Computed values

Compound  Symmetry  System  Functional  Remark  Surface energy [J/m²]  experiment
zinc silicate  Pbam  (010) facet, 9.4 Å thin film  r2SCAN+D3(BJ)  -  1.40  -
orthorhombic dinickel germanide  -  (010) facet, 7.7 Å thin film  r²SCAN  doubtful: it includes the strain energy of another functional's geometry  1.78  -
WSn₂  P6₂22  (0001) facet, 12.5 Å thin film  WC  doubtful: it includes the strain energy of another functional's geometry  1.04  -
HgSnN₂  P3m1  (112̄0) facet, 3.5 Å thin film  PET-OMat-S (machine-learned potential)  -  0.45  -
Cu2ZrP2  P-3m1  (0001) surface, 12.2 Å film  GGA-PBEsol  -  0.81  -
quartz (silica)  P3₁21  (0001) facet, 9.1 Å thin film  SevenNet-l3i5+D3(BJ) (machine-learned potential)  -  2.41  SiO2 (quartz, P3121): mean surface energy 0.78 J/m² (powder)
PdNiGe₂  Pmc2₁  (010) facet, 6.0 Å thin film  PET-OMat-S (machine-learned potential)  -  1.26  -
AuPb₂Sn₂  Aea2  (100) facet, 6.9 Å thin film  GGA-PBE  -  0.40  -
CuAl2-type Ta2Ni  I4/mcm  (101) surface, 5.6 Å film  GGA-PBE  doubtful: it includes the strain energy of another functional's geometry  2.99  -
TiNbRu2  P4/mmm  (110) surface, 8.7 Å film  PET-OMat-S (machine-learned potential)  -  2.26  -
Ti₃Ta₂NbC₆  C2/m  (100) facet, 14.0 Å thin film  GGA-PBE  -  3.50  -
CaHfNP  R3m  (112̄0) facet, 5.3 Å thin film  PET-OMat-S (machine-learned potential)  -  1.04  -
alpha′-CoFe  -  (110) facet, 16.1 Å thin film  MACE-MPA-0 (machine-learned potential)  -  2.43  -
silver indium selenide  P4/nmm  (100) facet, 3.9 Å thin film  r²SCAN  doubtful: it includes the strain energy of another functional's geometry  0.12  -
Hf₂TiC₃  I4/mmm  (110) facet, 9.0 Å thin film  r²SCAN  -  1.78  -
Ca₂PbF₆  P3̄m1  (101̄0) facet, 7.0 Å thin film  GGA-PBE  -  0.50  -